Simulation summary

Cd2Mg2STe2Se (Amm2) / DFT (PBEsol) / compression modulus: 45 GPa